First-principles data

cubic Mg6HfS8 [Fm-3m, #225], hole-type charge carriers by HSE06+SOC -> Seebeck coefficient at 900 K (doping 1e+18 per cm³) 761 μV/K, Seebeck coefficient at 900 K (doping 1e+19 per cm³) 563 μV/K, Seebeck coefficient at 900 K (doping 1e+20 per cm³) 366 μV/K, Seebeck coefficient at 900 K (doping 1e+21 per cm³) 179 μV/K
trigonal AgMgAlF6 [P-31c, #163], conduction-band electrons by r²SCAN+SOC -> Seebeck coefficient at 900 K (doping 1e+18 per cm³) -571 μV/K, Seebeck coefficient at 900 K (doping 1e+19 per cm³) -374 μV/K, Seebeck coefficient at 900 K (doping 1e+20 per cm³) -189 μV/K
rhombohedral BaMg(SeO4)2 [R-3, #148], hole-type charge carriers by r²SCAN+SOC (remark: The holes are so heavy that they may hop rather than move in bands, which the calculation assumes) -> Seebeck coefficient at 900 K (doping 1e+18 per cm³) 890 μV/K, Seebeck coefficient at 900 K (doping 1e+19 per cm³) 691 μV/K, Seebeck coefficient at 900 K (doping 1e+20 per cm³) 493 μV/K, Seebeck coefficient at 900 K (doping 1e+21 per cm³) 296 μV/K
monoclinic LaYO3 [P21/m, #11], conduction-band electrons by HSE06+SOC -> Seebeck coefficient at 900 K (doping 1e+18 per cm³) -579 μV/K, Seebeck coefficient at 900 K (doping 1e+19 per cm³) -381 μV/K, Seebeck coefficient at 900 K (doping 1e+20 per cm³) -193 μV/K, Seebeck coefficient at 900 K (doping 1e+21 per cm³) -56 μV/K
Zn2SiO5 [Imm2], holes by HSE06+SOC (remark: The holes are so heavy that they may hop rather than move in bands, which the calculation assumes) -> Seebeck coefficient at 900 K (doping 1e+18 per cm³) 794 μV/K, Seebeck coefficient at 900 K (doping 1e+19 per cm³) 596 μV/K, Seebeck coefficient at 900 K (doping 1e+20 per cm³) 396 μV/K, Seebeck coefficient at 900 K (doping 1e+21 per cm³) 190 μV/K
monoclinic SrGe2O5 [C2/c, #15], conduction-band electrons by r²SCAN+SOC -> Seebeck coefficient at 900 K (doping 1e+18 per cm³) -503 μV/K, Seebeck coefficient at 900 K (doping 1e+19 per cm³) -308 μV/K, Seebeck coefficient at 900 K (doping 1e+20 per cm³) -132 μV/K
pyrochlore Pt2In2O7, hole-type charge carriers by HSE06+SOC -> Seebeck coefficient at 900 K (doping 1e+18 per cm³) 763 μV/K, Seebeck coefficient at 900 K (doping 1e+19 per cm³) 565 μV/K, Seebeck coefficient at 900 K (doping 1e+20 per cm³) 369 μV/K, Seebeck coefficient at 900 K (doping 1e+21 per cm³) 188 μV/K
orthorhombic RbOH·H2O [Cmc21, #36], conduction-band electrons by HSE06+SOC -> Seebeck coefficient at 900 K (doping 1e+18 per cm³) -533 μV/K, Seebeck coefficient at 900 K (doping 1e+19 per cm³) -337 μV/K, Seebeck coefficient at 900 K (doping 1e+20 per cm³) -155 μV/K
rhombohedral Cs4KLiGa2F12 [R-3m, #166], conduction-band electrons by HSE06+SOC -> Seebeck coefficient at 900 K (doping 1e+18 per cm³) -541 μV/K, Seebeck coefficient at 900 K (doping 1e+19 per cm³) -344 μV/K, Seebeck coefficient at 900 K (doping 1e+20 per cm³) -161 μV/K
hexagonal SrCuAs [P63/mmc, #194], hole-type charge carriers by r²SCAN+SOC (remark: The undoped crystal's own electrons and holes change the coefficient by 10 μV/K or more up to 10¹⁹ per cm³ at 300 K, up to 10¹⁹ at 600 K and up to 10²⁰ at 900 K, and the second set's often at heavier doping and lower temperature too. Those values hang on the gap, and on giving electrons and holes the same relaxation time. r2SCAN usually makes a gap too narrow. HSE06 gives these bands a gap of 0.49 eV) -> Seebeck coefficient at 900 K (doping 1e+18 per cm³) 52 μV/K, Seebeck coefficient at 900 K (doping 1e+19 per cm³) 63 μV/K, Seebeck coefficient at 900 K (doping 1e+20 per cm³) 117 μV/K
trigonal Sr2MgH6 [P-3m1, #164], conduction-band electrons by HSE06+SOC -> Seebeck coefficient at 900 K (doping 1e+18 per cm³) -688 μV/K, Seebeck coefficient at 900 K (doping 1e+19 per cm³) -490 μV/K, Seebeck coefficient at 900 K (doping 1e+20 per cm³) -295 μV/K, Seebeck coefficient at 900 K (doping 1e+21 per cm³) -120 μV/K
Ag2ZnSiSe4 [I-4], electrons by HSE06+SOC -> Seebeck coefficient at 900 K (doping 1e+18 per cm³) -400 μV/K, Seebeck coefficient at 900 K (doping 1e+19 per cm³) -211 μV/K, Seebeck coefficient at 900 K (doping 1e+20 per cm³) -74 μV/K
β′-As2Te3, conduction-band electrons by r²SCAN+SOC (remark: The undoped crystal's own electrons and holes change the coefficient by 10 μV/K or more up to 10¹⁹ per cm³ at 600 K and up to 10²⁰ at 900 K, and the second set's often at heavier doping and lower temperature too. Those values hang on the gap, and on giving electrons and holes the same relaxation time. r2SCAN usually makes a gap too narrow. In the DFT code and without spin-orbit coupling, HSE06 gives these bands a gap of 0.62 eV) -> Seebeck coefficient at 900 K (doping 1e+18 per cm³) -21 μV/K, Seebeck coefficient at 900 K (doping 1e+19 per cm³) -87 μV/K, Seebeck coefficient at 900 K (doping 1e+20 per cm³) -222 μV/K, Seebeck coefficient at 900 K (doping 1e+21 per cm³) -100 μV/K
zircon-type SmAsO4, hole-type charge carriers by DFT-HSE06 -> Seebeck coefficient at 900 K (doping 1e+18 per cm³) 875 μV/K, Seebeck coefficient at 900 K (doping 1e+19 per cm³) 677 μV/K, Seebeck coefficient at 900 K (doping 1e+20 per cm³) 478 μV/K, Seebeck coefficient at 900 K (doping 1e+21 per cm³) 280 μV/K
monoclinic Sr6TeSe3S2 [C2/m, #12], conduction-band electrons by r²SCAN+SOC -> Seebeck coefficient at 900 K (doping 1e+18 per cm³) -634 μV/K, Seebeck coefficient at 900 K (doping 1e+19 per cm³) -436 μV/K, Seebeck coefficient at 900 K (doping 1e+20 per cm³) -242 μV/K, Seebeck coefficient at 900 K (doping 1e+21 per cm³) -81 μV/K
Be2Ge2As3P [C2], electrons by HSE06+SOC -> Seebeck coefficient at 900 K (doping 1e+18 per cm³) -610 μV/K, Seebeck coefficient at 900 K (doping 1e+19 per cm³) -415 μV/K, Seebeck coefficient at 900 K (doping 1e+20 per cm³) -233 μV/K, Seebeck coefficient at 900 K (doping 1e+21 per cm³) -118 μV/K